At the r²SCAN+rVV10 level, C12H8Cl2N2Pb (space group C2/c) shows a main component V_zz of the EFG tensor at N of -6.90 ×10²¹ V/m², an EFG asymmetry parameter η at the N site of 0.09, an absolute value of eQV_zz/h at the nitrogen nucleus of 3.41 MHz, a highest pure quadrupole resonance frequency of nitrogen of 2.63 MHz, a main component V_zz of the EFG tensor at Pb of -13.8 ×10²¹ V/m² and an EFG asymmetry parameter η at the Pb site of 0.31.

According to r²SCAN+rVV10, Ag3NbF8 (space group C222) has a main component V_zz of the EFG tensor at Nb of 2.55 ×10²¹ V/m², an EFG asymmetry parameter η at the Nb site of 0.47, an absolute value of eQV_zz/h at the niobium nucleus of 19.7 MHz and a highest pure quadrupole resonance frequency of niobium of 3.22 MHz.